KCu2(SO4)2(OH)2 [C2/m]
functional: HSE06
calculated minimum direct energy gap: 2.21 eV

CH3O4PZn [R-3]
functional: r²SCAN+rVV10
C15: -1.0 GPa

CrCo2Ni6 [Fmmm]
functional: r²SCAN
mean Bader atomic volume of chromium: 9.7 Å3
mean Bader atomic volume of cobalt: 10.7 Å3
mean Bader atomic volume of nickel: 11.0 Å3

Ag2RhF6 [P42/mnm]
functional: HSE06
calculated minimum direct energy gap: 0.96 eV

LaRhIrSi2 [I-4m2]
functional: r²SCAN
calculated VBM–CBM gap: 0.00 eV

CaGdAl3O7 [P21]
functional: HSE06
calculated VBM–CBM gap: 5.86 eV

Pd5Bi [C2/m]
functional: r²SCAN
C44: 34.6 GPa
C55: 34.5 GPa
C66: 41.5 GPa
C15: 18.9 GPa
C25: -20.8 GPa
C35: 4.3 GPa

Cs2CdSnF6 [P4/mmm]
functional: r²SCAN
Bader partial charge averaged over Cs sites: 0.91 e
Bader partial charge averaged over Cd sites: 1.48 e
Bader partial charge averaged over Sn sites: 1.66 e
Bader partial charge averaged over F sites: -0.83 e

CsYBeTe3 [Cmcm]
functional: r²SCAN+rVV10 shifted to the HSE06 gap
zero-frequency electronic refractive index: 2.46
clamped-ion dielectric permittivity ε(∞): 6.07
refractive index at a wavelength of 589 nm: 2.79
long-wavelength birefringence: 0.158
optical anisotropy Δn (589 nm): 0.526
direct absorption onset at α = 1 μm⁻¹: 2.12 eV

NaY2SbO6 [R3]
functional: r²SCAN
mn* parallel to the (001) plane: 0.58 m0
effective mass of electrons along the crystallographic c axis: 0.53 m0

Ge2TeI2 [R-3m]
functional: HSE06
calculated minimum direct energy gap: 1.64 eV
calculated Eg (with SOC): 1.38 eV
calculated smallest same-k valence-to-conduction gap with SOC: 1.38 eV

Sc4Mg3Al [P4/mmm]
functional: r²SCAN
C11: 78.6 GPa
C12: 43.8 GPa
C13: 51.5 GPa
C33: 64.2 GPa
C44: 69.4 GPa
C66: 57.2 GPa